Simulation summary

Formula	System	Functional	Bader effective charge of indium in the ground state [e]	Bader charge on In in the core-hole state, including the charge of the hole [e]
bare InP(110)	surface In atom (bonded to 3 P, and to O of the adsorbate; 0.4 Å below the adsorbate-free surface's top heavy atom) beside intact adsorbed hexafluoroacetylacetone (enol), coverage 0.68 per nm²	r²SCAN on r²SCAN+rVV10 geometries	1.09	1.27